DFT results

clean m-ZrO<sub>2</sub>(-111), surface Zr atom (bonded to 6 O, and to Si of the adsorbate; 1.1 Å below the adsorbate-free surface's top heavy atom) beside the adsorbed product of the step SiCl3* → SiCl2* + Cl* (earlier: Si2Cl6 dissociates at its bond to SiCl3; SiCl3 = trichlorosilyl), surface concentration Γ = 0.75 nm⁻² by HSE06 ΔSCF on r²SCAN+rVV10 geometries (remark: its lab check passed, but had no case like this; its calibration, in a metal, may not carry over; the product may have lower forms; less sure for a transition metal in a compound) → Zr 3d5/2 BE (vs. E<sub>vac</sub> of the adsorbate-free surface, one-point calibration to experiment) 186.28 eV
α-cristobalite-type SiO<sub>2</sub>(101) with a surface fluorine concentration of 4.9 × 10¹⁸ atoms m⁻², Zr atom (bonded to 4 N, and to F of the surface) of intact adsorbed Zr(NMe2)4, surface concentration Γ = 0.61 nm⁻² by PBEsol ΔSCF on r²SCAN+rVV10 geometries (remark: its lab check passed, but had no case like this; its calibration, in a metal, may not carry over; at best metastable, as a reacted form is lower; less sure for a transition metal in a compound) → Zr 3d5/2 BE (vs. E<sub>vac</sub> of the adsorbate-free surface, one-point calibration to experiment) 186.08 eV